| Crystal | Symmetry | Method | Mean interatomic distance between strontium and its 7 nearest neighbouring atoms [Å] |
|---|---|---|---|
| SrAlSiO₄F | C2/c | r2SCAN meta-GGA | 2.502 |
| strontium monoaluminate | P2₁/m | r2SCAN meta-GGA | 2.539 |